{"compound": "diamond cubic Si", "space_group": "Fd-3m", "system": "Al on Si's site next to interstitial Cr, charge 0, spin 5/2, about C3v symmetry, nucleus: Si with 3 Si at 2.34 to 2.39 Å, 1 Al at 2.48 Å and 1 Cr at 2.73 Å, 2.73 Å from the atom with the most spin, mean of 3 alike", "method": "PBEsol on HSE06 geometries", "remark": "the isotropic part lacks core polarization", "²⁹Si isotropic hyperfine coupling constant [MHz]": 1.74, "b(²⁹Si) (A∥ = a + 2b) [MHz]": -1.89}
{"compound": "beta-Ga2O3", "system": "substitutional Cu impurity at the Ga site, 4i Wyckoff site, 6 O neighbours, mean distance 2.00 Å", "method": "r2SCAN", "remark": "the spin is unsure", "number of unpaired electrons (q = 0)": 2, "number of unpaired electrons (q = -1)": 1, "on-site magnetic moment of Cu in the 0 charge state, integrated over the PAW sphere [μB]": 0.99, "on-site magnetic moment of Cu in the -1 charge state, integrated over the PAW sphere [μB]": 0.71}